First-principles data

Calculations on Al2Se5 (I4/m) (+1% uniaxial strain along [100]) with SOGGA11-X yield a calculated smallest direct gap of 4.069 eV.
Calculations on AlAu (P-6m2) with WC yield a density of states within about 0.2 eV of the Fermi level of 0.297 states/eV per atom and a mean Fermi velocity of 11.23 10⁵ m/s.